Calculated properties

Q: What does r2SCAN on r2SCAN+rVV10 geometries give for a surface Hf atom (bonded to 6 O, and to O of the adsorbate; 1.9 Å below the adsorbate-free surface's top heavy atom) beside intact adsorbed acetic acid on hydroxylated monoclinic HfO2(-111), with 2.3 terminal OH, 2.3 bridging OH and 2.3 H2O per nm² (coverage 0.76 per nm²) (remark: at best metastable, as a reacted form is lower)?
A: The Bader charge of Hf (ground state) is 2.69 e and the Bader charge of Hf (with the core hole, counting its charge) is 2.84 e.